Computed values

According to PET-OMAD-S (machine-learned potential), the (11-20) GaInAsSb surface [P3m1] (8.7 Å film) has a surface energy of 0.31 J/m².